Simulation summary

- Co(CH3C(O)CHC(CH2)O)(acac) adsorbed on Co/Si-terminated CoSi(100), acac: acetylacetonate: rev-vdW-DF2 longest C–C bond in the adsorbed species 1.51 Å, longest cobalt-oxygen bond length in the adsorbate 1.98 Å, longest carbon-oxygen bond length in the adsorbate 1.44 Å
- Ti(HN(CH3)2)Cp(NH) adsorbed on N/Ti-terminated TiN(100): rev-vdW-DF2 longest C–C bond in the adsorbed species 1.43 Å
- Sc(CH3C(O)CHC(CH2)O)(acac) adsorbed on Al/Sc-terminated Al3Sc(111), acac: acetylacetonate: rev-vdW-DF2 longest C–C bond in the adsorbed species 1.53 Å, longest scandium-oxygen bond length in the adsorbate 2.18 Å, longest carbon-oxygen bond length in the adsorbate 1.47 Å
- cyclo[CH(SiCl)CHCHCHCH] adsorbed on Ni/Si-terminated NiSi(010) (axes b < a < c): rev-vdW-DF2 longest C–C bond in the adsorbed species 1.55 Å
- Al(N(CH3)2)2Cp adsorbed on Al-terminated Al3Ti(110): rev-vdW-DF2 longest C–C bond in the adsorbed species 1.45 Å
- Ru(CH3C(O)CC(CH3)O)(acac)(CO)2 adsorbed on Ru/Si-terminated CsCl-type RuSi(110), acac: acetylacetonate: rev-vdW-DF2 longest C–C bond in the adsorbed species 1.51 Å, longest carbon-oxygen bond length in the adsorbate 1.32 Å, longest ruthenium-oxygen bond length in the adsorbate 2.24 Å, longest ruthenium-carbon bond length in the adsorbate 2.03 Å
- cyclo[CH(SiH3)CHCHCHCH] adsorbed on Si-terminated C49-TiSi2(021) (axes a < c < b): rev-vdW-DF2 longest C–C bond in the adsorbed species 1.57 Å
- Ni(CH3CH(CH3)NCHCHNC(CH3)CH3)(iPr-dad) adsorbed on Al/Ni-terminated NiAl(110), iPr-dad: 1,4-diisopropyl-1,4-diazabutadiene: rev-vdW-DF2 longest C–C bond in the adsorbed species 1.53 Å, longest carbon-nitrogen bond length in the adsorbate 1.51 Å, longest nickel-nitrogen bond length in the adsorbate 1.91 Å
- Cu(CF3C(O)CC(CF3)O) adsorbed on Al-terminated θ-CuAl2(001): rev-vdW-DF2 longest C–C bond in the adsorbed species 1.53 Å, longest carbon-fluorine bond length in the adsorbate 1.37 Å
- cyclo[CH2CH2CH2CH2CH2] adsorbed on Cu(111): rev-vdW-DF2 longest C–C bond in the adsorbed species 1.55 Å
- cyclo[CH(CH2CH3)CH2CH2CH2CH2CH2] adsorbed on Ru(10-11): rev-vdW-DF2 longest C–C bond in the adsorbed species 1.53 Å, C–H bond length in the adsorbate 1.14 Å
- Rh(acac)3* on Rh(111) with 15.9 Si* per nm², 1.57 nm² cell, acac: acetylacetonate: rev-vdW-DF2 longest C–C bond in the adsorbed species 1.51 Å, Rh–O bond length in the adsorbate 2.00 Å, C–O bond length in the adsorbate 1.28 Å
- Ir(EtCp)(chd) adsorbed on Ir(111) precovered with 5.6 NH per nm², 1.61 nm² cell, chd: 1,3-cyclohexadiene: rev-vdW-DF2 (remark: the layer has a lower arrangement that the search missed; the search may have missed a lower arrangement of the layer) longest C–C bond in the adsorbed species 1.53 Å, longest iridium-carbon bond length in the adsorbate 2.30 Å
- Ru(EtCp)2 adsorbed on Al-terminated RuAl(100) precovered with 14.9 Al per nm², 1.61 nm² cell: rev-vdW-DF2 (remark: the layer is metastable) longest C–C bond in the adsorbed species 1.53 Å, longest ruthenium-carbon bond length in the adsorbate 2.20 Å
- cyclo-[C(CH₂CH₃)CH₂CH₂CH₂CH] on Si-terminated CoSi₂(111): rev-vdW-DF2 longest C–C bond in the adsorbed species 1.54 Å
- Al(acac)I adsorbed on Al/Ir-terminated IrAl(110), acac: acetylacetonate: rev-vdW-DF2 longest C–C bond in the adsorbed species 1.53 Å, longest aluminum-oxygen bond length in the adsorbate 1.84 Å, longest carbon-oxygen bond length in the adsorbate 1.48 Å, Al–I bond length in the adsorbate 2.66 Å